Calculated properties

With PBEsol ΔSCF on r2SCAN+rVV10 geometries, we obtain for an O atom (in OH; bonded to H, and to 2 Hf of the surface) of reacted H2O (split into OH (on Hf) and H (on N)) on aminated m-HfO2(001) surface with bridging NH2 and bridging OH coverages of 3.8 and 3.8 nm⁻², respectively (surface concentration Γ = 0.95 nm⁻²) (remark: its lab check passed, but had no case like this; the surface is metastable, as it has a lower form; other products may be lower) an O 1s BE (vs. E_vac of the adsorbate-free surface, one-point calibration to experiment) of 535.91 eV and an O 1s BE shift from the substrate signal of 1.10 eV. With HISS, we obtain for C_O near the a-SiO2/a-InGaZnO4 interface (model 2) (z = 3.7 Å into amorphous InGaZnO4, with z = 0 at interface 1) (remark: one site in one model; shallow levels aren't counted; includes a wider rearrangement of the stack) a stable defect charge from VBM to CBM of amorphous InGaZnO4 of 6 e. Calculations on Hf on Ga's site next to Li on Ga's site in β-Ga2O3 (C2/m) (charge 0, spin 1/2, on the Ga site with 6 O at a mean 2.00 Å and the Ga site with 6 O at a mean 2.00 Å, about C1 symmetry, nucleus: O with 2 Ga at 1.80 to 1.81 Å and 1 Li at 1.98 Å, 2.91 Å from the atom with the most spin) with PBEsol on HSE06 geometries yield an isotropic ¹⁷O hyperfine constant A_iso of -8.26 MHz, an anisotropic part b of the ¹⁷O hyperfine interaction (A∥ = a_iso + 2b) of -19.7 MHz, a ¹⁷O nuclear quadrupole coupling e²Qq/h of 3.88 MHz and a net unpaired spin inside the atomic Voronoi polyhedron of 0.130 electrons. With rev-vdW-DF2, we obtain for Rh(EtCp)(chd) adsorbed on Rh(211) precovered with 7.9 NH per nm² (1.78 nm² cell, chd: 1,3-cyclohexadiene) (remark: this method missed its lab check on clean surfaces; an adsorbate's ring lies on the surface, and has nearly left its metal; it binds differently on the clean surface) a shift in adsorption energy vs. the clean surface (positive if weaker) of 2.59 eV. With HSE06 on r2SCAN geometries, we obtain for a Zn atom (bonded to 4 O; 3.97 Å from the defect) at an O vacancy holding one H (charge -1; as H on metal; the missing O was bonded to 3 In and 1 Zn; nearest metals In at 2.0 Å, Zn at 2.4 Å, In at 2.4 Å, In at 2.5 Å and Zn at 2.9 Å) in amorphous indium gallium zinc oxide with an atomic ratio of In:Ga:Zn = 2:1:3 (remark: such values missed their lab check; a learned potential made the glass; metals trap two of the electrons, and in HSE06 such forms are almost never as stable as charge +1; includes a lasting rearrangement of the glass) a zinc-67 quadrupolar coupling C_Q of 30.7 MHz. With harmonic transition-state theory on rev-vdW-DF2, we obtain for the reaction MoCp2Cl2* → Mo(cyclo[CCHCHCHCH])CpCl2* + H* on Mo(110) precovered with 11.4 O per nm² (slab cell with a surface area of 1.75 nm²) (remark: this method missed its lab check on clean surfaces' barriers; the layer has a lower arrangement that the search missed; the layer rearranges into a higher form than its reference, and a lower one may exist; any barrier to entering the layer is left out; may be too fast, as any rise to the separated fragments isn't counted) a common logarithm of the reaction probability per surface collision from the gas phase at 300 °C, layer blocking not included of 0.0. With optB88-vdW//rev-vdW-DF2, we obtain for the (CH3)3CNH2* → CH3C(CH2)(CH3)NH2* + H* step on an Ru(0001) slab with 3.1 Me-amd per nm² already adsorbed (1.59 nm² cell, Me-amd: N,N'-dimethylacetamidinate) (remark: the same calculation in rev-vdW-DF2 missed its lab check on clean surfaces' barriers; it binds differently on the clean surface; the clean surface's cell may differ in width) a difference in gas-referenced transition-state energy between the covered and clean surfaces (covered − clean) of 1.54 eV. Calculations on a defect pair of magnesium replacing aluminum and zirconium replacing aluminum in corundum (Al2O3) (charge -1, spin 1/2, about C1 symmetry, nucleus: Al with 6 O at 1.84 to 2.01 Å, 3.52 Å from the atom with the most spin) with r2SCAN on HSE06 geometries (remark: the isotropic part lacks core polarization) yield a ²⁷Al isotropic hyperfine coupling constant of 24.9 MHz and a ²⁷Al anisotropic hyperfine constant b (A∥ = a + 2b) of 1.37 MHz. Calculations on the reaction La-O + HCl → La-Cl + H-O of one molecule with one La-O bond in amorphous La2O3 (mean over 3 typical bonds) with r2SCAN on r2SCAN+rVV10 geometries (remark: the same calculation in r2SCAN+rVV10 missed its lab check on reaction energies; a learned potential made the glass; the search is unsure in glasses with a metal; at some sites the attacked bond doesn't fully break; at some sites it includes a lasting rearrangement of the glass) yield a net reaction energy E_rxn (reference: molecule in vacuum and empty glass matrix, negative values favorable) of -1.30 eV. With HSE06, we obtain for O_i near the a-HfO2/a-InGaZn4O7 interface (interface 2, 1.6 Å deep in a-HfO2, charge +2 bonded to 1 O, charge -2 bonded to 1 Hf + 1 In + 2 Zn) (remark: one site in one model; the defect moves or rebonds away from this site; its depth differs with its charge) a net spin magnetic moment in charge state -1 of 1 μ_B, a distance from the O atom to its nearest bonded neighbor, Zn, in the -1 charge state of 1.971 Å, an IAO-based partial atomic charge on O at total charge -1 of -1.06 e and a largest atomic Hirshfeld spin population, on O, charge state -1 of 0.47 μ_B. Calculations on a bilayer of boron phosphide on WSSe (Se-W-S from the bottom) in AbA Ca stacking (sites lettered from the bottom, anions in capitals, strained to a common lattice) with rev-vdW-DF2 (remark: not checked against measurements; sensitive to the choice of valence shells) yield a ΔE relative to AbA Bc stacking of 39.96 meV per unit cell and a van der Waals gap (distance between facing atomic planes) of 3.536 Å. Calculations on a defect pair of platinum replacing tantalum and a tantalum vacancy defect in WC-type TaN (lowest-energy structure on the migration pathway) with r2SCAN (remark: not checked against measurements) yield an algebraically smallest eigenvalue of Pij, the elastic dipole tensor (positive if the crystal expands) of -12.6 eV, an intermediate eigenvalue of the elastic dipole tensor (positive for lattice expansion) of 2.4 eV and an elastic dipole tensor, max. principal value (> 0 for expansion) of 2.4 eV. Calculations on the etch step (*O)SiF(CH3)2 + H2O(g) → *OH + SiF(CH3)2(OH)(g) (H2O breaking the last Si-O back bond) on α-cristobalite SiO2(101) surface with 4.9 single silanols/nm² (A_cell = 1.63 nm²) with transition-state theory on HSE06-D3(BJ)//r2SCAN+rVV10 with a ωB97M-V cluster correction (remark: r2SCAN+rVV10 missed its lab check on barriers) yield a log10 of the rate of passage through the TS in s⁻¹ per free site from the gas-phase reactant at 1 Torr and 25 °C of -15.2, a log10 of the rate of passage through the TS in s⁻¹ per free site from the gas-phase reactant at 1 Torr and 250 °C of -8.0, a log10 of the rate of passage through the TS in s⁻¹ per free site from the gas-phase reactant at 1 Torr and 600 °C of -4.0, a log10 of the rate constant in s⁻¹ for reaction from the adsorbed state at 25 °C of -14.6, a log10 of the rate constant in s⁻¹ for reaction from the adsorbed state at 250 °C of -3.2 and a log10 of the rate constant in s⁻¹ for reaction from the adsorbed state at 600 °C of 2.8. With optB88-vdW on rev-vdW-DF2 geometries, we obtain for an ordered monolayer of the thiol C6H5F9S (R-SH → RS* + ½ H2, R = 1H,1H,2H,2H-perfluorohexyl) on pristine (0001) facet of Co (remark: not checked against measurements; a small difference, which magnifies errors) a grafting energy per additional molecule between grafting densities of 2.72 and 3.17 nm⁻² (negative = favourable) of -2.7 eV and a grafting energy per additional molecule between grafting densities of 3.17 and 3.81 nm⁻² (negative = favourable) of -2.7 eV. Calculations on dissolved Ge in V2N (P-31m, #162) (Δμi ≤ 0 and vacancy E_f ≥ 0 as the only bounds on the rich limits, no limits from other compounds) with PBEsol on r2SCAN geometries (remark: the same calculation in r2SCAN missed its lab check; this route is in doubt) yield an equilibrium Ea for V-vacancy-assisted diffusion from the ground-state site, V-rich of 5.49 eV and an equilibrium activation energy Q for diffusion via V vacancies in the N-rich limit, measured from its lowest-energy site of 3.68 eV. With HSE06, we obtain for a defect pair of aluminum replacing germanium and nitrogen replacing oxygen in alpha-quartz GeO2 (charge 0, spin 1, about C1 symmetry, nucleus: N with 1 Ge at 1.88 Å and 1 Al at 1.97 Å, part of the defect and with the most spin) an a_iso(¹⁴N) of 23.9 MHz, a ¹⁴N anisotropic hyperfine constant b (A∥ = a + 2b) of -22.1 MHz, a ¹⁴N quadrupole coupling constant e²qQ/h of -4.27 MHz, a η of 0.02, a net unpaired spin inside the atomic Voronoi polyhedron of 1.836 electrons and a s contribution to the site's PAW-sphere spin magnetisation of 0.041 electrons. With r2SCAN on HSE06 geometries, we obtain for a defect pair of hafnium replacing aluminum and zirconium replacing aluminum in wurtzite AlN (P6_3mc, #186) (charge -1, spin 1/2, about Cs symmetry, nucleus: Al with 4 N at 1.88 to 1.90 Å, 5.41 Å from the atom with the most spin, mean of 2 alike) (remark: the isotropic part lacks core polarization) a ²⁷Al isotropic hyperfine coupling constant of 9.28 MHz and a ²⁷Al anisotropic hyperfine constant b (A∥ = a + 2b) of 0.55 MHz. Calculations on V_Ge near the interface of SiO2 on a strain-relaxed Si0.25Ge0.75(001) substrate (4.7 angstroms inside the Si0.25Ge0.75 from interface 2, at a site with 3 Ge and 1 Si bonds) with HSE06 (remark: one site in one model; includes a wider rearrangement of the stack; not converged with the cell's size; a broken-symmetry spin state; this method missed its lab check) yield a -1/-2 trap level above the Si0.25Ge0.75 valence band edge of 0.59 eV, a CTL (-1/-2) depth below the Si0.25Ge0.75 CBM of 0.24 eV, a -1/-2 CTL referenced to the VBM of amorphous SiO2 of 4.97 eV and an EC − Et (-1/-2, a-SiO2) of 2.50 eV. With RPBE on r2SCAN geometries, we obtain for a recoiling Ga atom in GaN (P6_3mc, #186) (WZ, PKA coordinated by 4 N, 192 atoms, 0 K, [0.91 -0.22 -0.69 -1] recoil, 48° to a PKA→bonded neighbor vector, impact parameter b = 0.9 Å for N 4.5 Å downrange, single run, E_PKA = 29.7 eV) (remark: not checked against measurements) a stored energy of the relaxed damage of 11.02 eV. With ωB97X-D3(BJ), we obtain for gaseous Sc(NMe2)2(OH)⁺ (doublet, cation of: bis(dimethylamido)(hydroxo)scandium) a q_Hirshfeld(Sc) of 0.83 e, a lowest charge on any dimethylamino ligand from Hirshfeld population analysis of -0.02 e, a most positive Hirshfeld partial charge on a single N(CH3)2 ligand of 0.40 e, a Hirshfeld partial charge of the OH fragment of -0.21 e, a Hirshfeld spin density on Sc of 0.04 and a lowest spin population on any dimethylamino ligand from Hirshfeld analysis of 0.00. With LAK on r2SCAN geometries, we obtain for an O atom (bonded to 2 In and 2 Ga; to 2 In and 1 Ga without the defect; 2.64 Å from the defect) at an O vacancy holding two H (charge +2; as one H on metal and a hydroxyl; the missing O was bonded to 3 Ga; nearest metals Ga at 2.0 Å, Ga at 2.1 Å, Ga at 2.3 Å, Ga at 2.8 Å and Ga at 3.1 Å) in amorphous In-Ga oxide (In:Ga = 1:2) (remark: such values missed their lab check; a learned potential made the glass) an electric quadrupole coupling constant C_Q of the O-17 nucleus of 3.54 MHz. Calculations on the Mo3Si(110) surface reaction SiBr4* → SiBr3* + Br* (Si-terminated slab, 11.8 at./nm² of preadsorbed Si) (slab cell with a surface area of 1.35 nm²) with harmonic transition-state theory on RPBE//rev-vdW-DF2 (remark: the saddle is mainly another motion than the bond's breaking) yield a log10 of the reactive uptake coefficient per gas-surface collision at T = 300 °C of -11.2. Calculations on In on Ge's site next to interstitial Li in diamond-cubic Ge (Fd-3m) (at the measured lattice, charge 0, C3v symmetry, atom: the defect's Li, with 9 Ge and 1 In as neighbours) with r2SCAN yield an Einstein wavenumber ν̃_E in the stiffest direction with the remaining atoms held fixed of 364 1/cm, a middle principal Einstein frequency of the atom with the rest of the lattice held fixed of 327 1/cm and a single-atom vibrational frequency in the softest direction with all other atoms frozen of 325 1/cm. With harmonic transition-state theory on optB88-vdW//rev-vdW-DF2, we obtain for the reaction C2H2* → CHC* + H* on Al-terminated NiAl(100) (remark: the same calculation in rev-vdW-DF2 missed its lab check on barriers) a log10 k_fwd (s⁻¹) at 200 °C of -1.1, a log10 k_fwd (s⁻¹) at 300 °C of 1.4, a log10 k_fwd (s⁻¹) at 400 °C of 3.2, a lg(k_rev/s⁻¹) at 300 °C, site-normalised, unit coverages of 4.4 and a log10 of the reactive uptake coefficient per gas-surface collision at T = 300 °C of 0.0. Calculations on a wurtzite AlN(0001) thin-film capacitor with its top and bottom Pt(111) electrodes shorted together (8 cation planes thick, fcc Pt strained to fit the film, abrupt single-domain model, with 1 N removed and 1 O added for each outermost cation at its top interface, polarized toward the top interface) with r2SCAN+rVV10 (remark: not checked against measurements; an electrode reconstructed; an electrode reconstructed in the reference capacitor; includes any change in the interface's reconstruction) yield a ΔE relative to the stoichiometric interface, N2 and O2 references at 0 K, uncorrected of -2.47 eV per N replaced. With r2SCAN with HSE06 band edges + a polaron self-interaction correction, we obtain for Sr on Al's site in InAl7N8 (Cm) (an ordered alloy, on the 2a site with 4 N neighbours at a mean 1.91 Å) (remark: this method missed its lab check on levels) a 0–0 transition energy for electron capture starting from charge state 0 of 3.12 eV, a dFC (electron capture, initial charge state 0) of 0.64 eV, a mean phonon energy of the q → q − 1 electron-capture transition with q = 0 of 67 meV, a lower bound to the Huang-Rhys S factor for electron capture at a centre in charge state 0 of 9.5, a classical NMP barrier (e⁻ capture, initial charge state 0) of 2.42 eV and a luminescence band width at 300 K for capture of an electron by the defect with charge 0 of 0.52 eV. With r2SCAN on r2SCAN+rVV10 geometries, we obtain for a surface Ti atom (bonded to 3 N, and to O of the adsorbate; 0.7 Å above the adsorbate-free surface's top heavy atom) beside adsorbed atomic O on TiN(111) with NH adsorbed at 100% of the lattice positions that the next N atoms would occupy (surface concentration Γ = 1.08 nm⁻²) (remark: an idealized termination; a bond of the surface opens) an initial-state Bader charge of Ti (no core hole) of 2.04 e and a final-state Bader charge of Ti, including the core-hole charge of 1.79 e. Calculations on SiH3SiHSiH3 adsorbed at 5.7 CO nm⁻² precoverage on the Ni-terminated δ-Ni2Si(100) surface (axes b<a<c) (slab cell with a surface area of 1.05 nm²) with optB88-vdW//rev-vdW-DF2 (remark: the same calculation in rev-vdW-DF2 missed its lab check on clean surfaces; the layer rearranges into a higher form than its reference, and a lower one may exist; an adsorbate has partly split; a bond is so stretched that an adsorbate may be little more than its pieces; an adsorbed state may be short-lived) yield a shift in adsorption energy vs. the clean surface (positive if weaker) of 1.74 eV. Calculations on silver replacing tantalum in anosovite-type Ta3N5 (Wyckoff position 8f, coordinated by 6 N at 2.09 Å on average) with HSE06 yield a closest silver–nitrogen distance, charge state -4 of 2.03 Å and an off-center distance of the Ag dopant, charge state -4 of 0.82 Å. Calculations on an O atom (bonded to 1 In and 2 Ga; to 1 In, 2 Ga and 1 Zn without the defect; 3.69 Å from the defect) at interstitial H (charge +1; as a hydroxyl; nearest metals Zn at 2.3 Å, Zn at 2.4 Å, Zn at 2.5 Å, Zn at 2.6 Å and In at 2.8 Å) in amorphous indium gallium zinc oxide with an atomic ratio of In:Ga:Zn = 1:3:6 with HSE06 on r2SCAN geometries (remark: such values missed their lab check; a learned potential made the glass; includes a lasting rearrangement of the glass) yield an electric quadrupole coupling constant C_Q of the O-17 nucleus of 4.52 MHz. Calculations on the first intermediate in the aqueous cleavage of the Si-O bond of Si(OH)F2-OSi(OH)3 (a cluster model of SiO2) by OH⁻ with N(CH3)4⁺ (3 further explicit waters, etchant at 1 mol/L, its parts already together, associative path; at this point: adduct) with ωB97M-V/SMD//B3LYP-D4 yield a WBI(Si–O_leaving) of 0.70, an IAO atomic charge at the Si centre of 1.97 e and an IAO charge q(O) of the leaving atom of -1.03 e. With ωB97M-V//ωB97X-D3(BJ), we obtain for the gas-phase protolysis Pt(MeCp)(CH3)F2 + HF → Pt(MeCp)F3 + CH4 (remark: this method missed its lab check on activation energies) an enthalpy of activation at 298 K (singlet pathway, from separated reactants) of 163.6 kJ/mol.